## perovskite manganese(II) titanate(100) surface, 10.6 Å slab
DFT (r2SCAN) results
remark: not the ground state
ionization potential (IP): 4.96 eV

## VZnO₃(001) surface [No. 2], 5.0 Å slab
hybrid DFT (HSE06) results
largest atomic spin magnetic moment: 0.787 Bohr magnetons

## PtCuGa4 [P4/mmm], (101) surface, 13.5 Å film
WC results
density of electronic states g(E) within roughly 0.2 eV on either side of the Fermi level: 0.372 states/eV per atom

## zirconium monosulfide [No. 129], substitutional Br impurity at the S site, site fraction 1/16
DFT (PBEsol) results
substitution energy: 2.09 eV

## Ca₂BaAs₂O₈ [No. 148], neutral As-site vacancy, supercell size: 26 atoms
DD-RSH-CAM results
net magnetic moment of the simulation cell (spin only): 1 Bohr magnetons

## RbPdF6 [R-3m], (11-20) surface, 11.6 Å film
vdW-DF3-opt1 results
remark: doubtful: it includes the strain energy of another functional's geometry
surface formation energy: 0.20 J/m2

## SnPd₂Ca, (001) film, thickness ≈ 11 Å, indices referred to the ordered cell, Cd substituted for the outermost Ca
DFT (PBEsol) results
mean nearest-neighbour (NN) spacing: 2.753 Å
geometric thickness (center to center of the outermost atoms): 8.095 Å
distance from a substituent to the closest unsubstituted atom of the slab: 2.726 Å

## SnZn₃Sr₂Ge₄ [No. 115], neutral Ge-on-Zn antisite (5-fold site), 30-atom cell, μi = μi(pure element)
r2SCAN+rVV10+SOC results
remark: doubtful
formation energy E_f: 1.01 eV